Calculated properties

Calculations on monoclinic Zn(HSeO$_3$)$_2$ (space group P2$_1$/c, No. 14) with DFT-r2SCAN yield a mean Bader charge (Zn) of 1.45 e, a mean Bader charge (H) of 0.65 e, a mean Bader charge (Se) of 2.10 e and a mean Bader charge (O) of -1.16 e.
With DFT-r2SCAN, we obtain for monoclinic InTi$_5$S$_8$ (space group C2/m, No. 12) a mean Bader charge (In) of 0.75 e, a mean Bader charge (Ti) of 1.70 e and a mean Bader charge (S) of -1.16 e.
Calculations on monoclinic La$_4$NiRh (space group P2$_1$/m, No. 11) with DFT-r2SCAN yield a mean Bader charge (La) of 0.88 e, a mean Bader charge (Ni) of -1.64 e and a mean Bader charge (Rh) of -1.88 e.
Calculations on monoclinic Li$_2$Cu$_2$NpTe$_4$ (space group C2/m, No. 12) with r²SCAN+rVV10 yield a mean Bader charge (Li) of 0.90 e, a mean Bader charge (Cu) of 0.08 e, a mean Bader charge (Np) of 1.61 e and a mean Bader charge (Te) of -0.89 e.
With DFT-r2SCAN, we obtain for Sc4HfN4 (space group R-3m) a mean Bader charge (Sc) of 1.60 e, a mean Bader charge (Hf) of 2.19 e and a mean Bader charge (N) of -1.98 e.
Calculations on MoNi2Au (space group P4/mmm) with DFT-r2SCAN yield a mean Bader charge (Mo) of 0.55 e, a mean Bader charge (Ni) of -0.12 e and a mean Bader charge (Au) of -0.32 e.
Calculations on monoclinic Cu$_2$GeTe$_3$ (copper germanium telluride) (space group Cc, No. 9) with r²SCAN+rVV10 yield a mean Bader charge (Cu) of 0.19 e, a mean Bader charge (Ge) of 0.40 e and a mean Bader charge (Te) of -0.26 e.
With r²SCAN+rVV10, we obtain for monoclinic C$_6$H$_{16}$Ag$_2$Br$_4$N$_2$ (space group P2$_1$/c, No. 14) a mean Bader charge (Ag) of 0.45 e, a mean Bader charge (C) of 0.17 e, a mean Bader charge (N) of -1.10 e, a mean Bader charge (H) of 0.17 e and a mean Bader charge (Br) of -0.60 e.
With DFT-r2SCAN, we obtain for Li2PbMg3O6 (space group C2/m) a mean Bader charge (Li) of 0.90 e, a mean Bader charge (Pb) of 2.07 e, a mean Bader charge (Mg) of 1.75 e and a mean Bader charge (O) of -1.52 e.
Calculations on hexagonal CaMnGe$_3$ (space group P6$_3$/mmc, No. 194) with DFT-r2SCAN yield a mean Bader charge (Ca) of 1.38 e, a mean Bader charge (Mn) of 0.48 e and a mean Bader charge (Ge) of -0.62 e.
Calculations on V6Mn5Ru (space group Immm) with DFT-r2SCAN yield a mean Bader charge (V) of 0.68 e, a mean Bader charge (Mn) of -0.51 e and a mean Bader charge (Ru) of -1.56 e.
With DFT-r2SCAN, we obtain for La2MgPt3P4 (space group P-4m2) a mean Bader charge (La) of 1.64 e, a mean Bader charge (Mg) of 1.63 e, a mean Bader charge (Pt) of -0.78 e and a mean Bader charge (P) of -0.65 e.
With r²SCAN+rVV10, we obtain for orthorhombic KSm$_2$Sb$_3$Se$_8$ (space group Pnma, No. 62) a mean Bader charge (K) of 0.81 e, a mean Bader charge (Sm) of 1.86 e, a mean Bader charge (Sb) of 1.02 e and a mean Bader charge (Se) of -0.95 e.
Calculations on cubic MgMnPdAu (space group F-43m, No. 216) with DFT-r2SCAN yield a mean Bader charge (Mg) of 1.61 e, a mean Bader charge (Mn) of 0.86 e, a mean Bader charge (Pd) of -1.04 e and a mean Bader charge (Au) of -1.44 e.
With DFT-r2SCAN, we obtain for tetragonal Sc$_4$TiAl$_5$ (space group P4/mmm, No. 123) a mean Bader charge (Sc) of 1.28 e, a mean Bader charge (Ti) of 0.74 e and a mean Bader charge (Al) of -1.17 e.
With DFT-r2SCAN, we obtain for monoclinic Li$_3$Sc$_2$(PO$_4$)$_3$ (space group P2$_1$/c, No. 14) a mean Bader charge (Li) of 0.91 e, a mean Bader charge (Sc) of 2.20 e, a mean Bader charge (P) of 3.90 e and a mean Bader charge (O) of -1.57 e.
Calculations on monoclinic Rb$_2$Ag$_2$ZrSe$_2$S$_2$ (space group C2, No. 5) with r²SCAN+rVV10 yield a mean Bader charge (Rb) of 0.83 e, a mean Bader charge (Ag) of 0.23 e, a mean Bader charge (Zr) of 1.90 e, a mean Bader charge (Se) of -0.96 e and a mean Bader charge (S) of -1.04 e.
Calculations on monoclinic C$_{16}$H$_{18}$N$_4$S$_2$ (space group P2$_1$/c, No. 14) with r²SCAN+rVV10 yield a mean Bader charge (C) of 0.21 e, a mean Bader charge (H) of 0.11 e, a mean Bader charge (N) of -1.31 e and a mean Bader charge (S) of 0.02 e.
Calculations on Rh2PtSn2 (space group Cmc21) with DFT-r2SCAN yield a mean Bader charge (Rh) of -0.47 e, a mean Bader charge (Pt) of -0.78 e and a mean Bader charge (Sn) of 0.86 e.
With DFT-r2SCAN, we obtain for LaMn2GeC (space group Cmcm) a mean Bader charge (La) of 1.64 e, a mean Bader charge (Mn) of 0.57 e, a mean Bader charge (Ge) of -1.15 e and a mean Bader charge (C) of -1.62 e.
Calculations on orthorhombic Li$_5$Ca$_7$Sn$_{11}$ (space group Cmcm, No. 63) with DFT-r2SCAN yield a mean Bader charge (Li) of 0.86 e, a mean Bader charge (Ca) of 1.37 e and a mean Bader charge (Sn) of -1.26 e.
With DFT-r2SCAN, we obtain for hexagonal FeTa$_4$S$_8$ (space group P6$_3$/mmc, No. 194) a mean Bader charge (Fe) of 1.11 e, a mean Bader charge (Ta) of 1.73 e and a mean Bader charge (S) of -1.00 e.
With DFT-r2SCAN, we obtain for tetragonal MnCo$_5$Ga$_2$ (space group I4/mmm, No. 139) a mean Bader charge (Mn) of 0.52 e, a mean Bader charge (Co) of -0.19 e and a mean Bader charge (Ga) of 0.23 e.
With DFT-r2SCAN, we obtain for orthorhombic HoPdSn (space group Pnma, No. 62) a mean Bader charge (Ho) of 1.62 e, a mean Bader charge (Pd) of -1.21 e and a mean Bader charge (Sn) of -0.41 e.